r2SCAN predicts that Pd₂ThGe₂ [I4/mmm, No. 139] has a superconducting gap of 0.11 meV, a London penetration depth of 48 nm, a coherence length of 860 nm, a Sommerfeld coefficient with phonon enhancement of 7.3 mJ/(K² mol of formula units), a states of both spins at Fermi level of 0.42 per eV per atom and a plasma energy of 5.0 eV.